Compound, Symmetry, System, Functional, Result
Ca5Se4Te, "I4/m, #87", -2% (001) biaxial strain, WC, energy difference ΔE with respect to the unstrained lattice 9.055 meV atom⁻¹; mean in-plane stress (negative in compression) -2.828 GPa
InBa3O4F, "I4/mcm, #140", -, vdW-DF3-opt2, V/N 18 Å³/atom